Calculated properties

Ag1 F5 Zn1 [P-1, no. 2]; r²SCAN; mean atomic volume 14 Å3/atom
Au2 Cu1 Hf3 In3 [I-4m2, no. 119]; r²SCAN; mean atomic volume 21 Å3/atom